Simulation summary

* CF3 adsorbed on Rh(100): rev-vdW-DF2 shortest interfacial C–Rh bond, adsorbate C to surface Rh 2.04 Å, maximum F–C bond distance in the adsorbate 1.38 Å